Computed values

[PBEsol] Nb1 Sn4 in I-42m: crystallographic density D_x = 7.709 g/cm^3, nearest-neighbor distance averaged over all atoms = 2.792 Å, lattice parameter along the a axis = 5.897 Å, unit-cell parameter c = 7.032 Å, average of the 8 shortest interatomic distances from the Nb site = 2.825 Å
[HSE06+D3] Al1 Sb1 Se1 in P21/m: crystallographic density D_x = 4.202 g/cm^3, nearest-neighbor distance averaged over all atoms = 2.511 Å, lattice parameter along the a axis = 6.410 Å, lattice constant b = 3.897 Å, unit-cell parameter c = 7.461 Å, conventional unit cell angle β = 105.1 °
[r2SCAN] F1 Po1 Tl3 in Pm-3m: crystallographic density D_x = 9.304 g/cm^3, nearest-neighbor distance averaged over all atoms = 2.877 Å, lattice parameter along the a axis = 5.315 Å, average of the 2 shortest interatomic distances from the Tl site = 2.657 Å
[HSE06] Mg1 Pb2 S4 Sn1 in R-3m: crystallographic density D_x = 5.981 g/cm^3, nearest-neighbor distance averaged over all atoms = 2.836 Å, lattice parameter along the a axis = 4.046 Å, unit-cell parameter c = 40.29 Å, average of the 6 shortest interatomic distances from the Mg site = 2.708 Å